[r2SCAN meta-GGA] intermetallic VRuNiPt (space group Pmmm): formation energy = -0.33 eV per atom
[GGA-PBEsol] ordered Cr₂Al₀.₅Ga₀.₅ (space group P4/mmm), 1 + 1 superlattice (remark: doubtful): magnetic moment = 0.03 μB per atom